{"compound": "amorphous phase of In-Ga-Zn-O with 1:1:4 cation stoichiometry", "system": "O atom (bonded to 1 Ga and 2 Zn; 1.90 Å from the defect) at interstitial H (charge +1; as a hydroxyl; nearest metals Zn at 2.5 Å, Zn at 2.5 Å, Zn at 2.6 Å, Zn at 2.7 Å and Ga at 3.2 Å)", "method": "LAK on r2SCAN geometries", "remark": "such values missed their lab check; a learned potential made the glass", "quadrupole coupling C_Q of ¹⁷O [MHz]": 2.64}
{"compound": "MFM capacitor of tetragonal (P4mm) PbTiO3 (001) with its Ru-terminated RuAl(001) top and bottom electrodes shorted", "system": "film: 17 cation layers, termination: TiO2, electrodes: RuAl (CsCl prototype) strained to the film, model: abrupt single-domain", "method": "PBEsol on r2SCAN+rVV10 geometries", "remark": "the same calculation in HSE06 missed its lab check; the electrode is strained by up to 8.0%; carriers spilled into the film in r2SCAN+rVV10, so barriers and fields reflect a pinned band edge, not the interface", "electron barrier (interface that the polarization points away from) [eV]": 0.48, "electron barrier (interface that the polarization points toward) [eV]": -0.28, "hole barrier (interface that the polarization points away from) [eV]": 1.18, "hole barrier (interface that the polarization points toward) [eV]": 1.94}
{"compound": "non-crystalline Si3N4 with 4.3 surface NH2 and 4.3 surface NH per square nanometer", "system": "trimethoxy(phenyl)silane adsorbed, surface cell area 1.16 nm², p = 10 Pa", "method": "transition-state theory on r2SCAN+rVV10", "remark": "not checked against measurements; one patch of a glass that a learned potential made; the reference surface relaxed to a lower form; the slab has a lower form", "log10 of the equilibrium fractional coverage by the intact molecule, ignoring reactions (250 °C)": -5.9}
{"compound": "interstitial H near the interface of SiO2 on Si0.75Ge0.25(001) strained to Si", "system": "2.0 Å into the amorphous SiO2 from interface 2, bonded to 1 O at charge +1, bonded to 1 H at charge -1, Fermi level at the VBM of Si0.75Ge0.25, against H2 molecules", "method": "HSE06", "remark": "one site in one model; the defect moves or rebonds away from this site; its depth differs with its charge; not checked against measurements", "formation energy (charge -1) [eV]": 1.98}